First-principles data

Calculations on ZnLiSr (space group P4/nmm) (in the SrMgZn lattice) with MS1 yield a density of states within about 0.2 eV of the Fermi level of 0.775 states/eV per atom.

With DFT (r2SCAN), we obtain for W<sub>3</sub>Ta<sub>2</sub>C<sub>2</sub>N<sub>3</sub> (space group P3m1) a density of states within about 0.2 eV of the Fermi level of 0.197 states/eV per atom.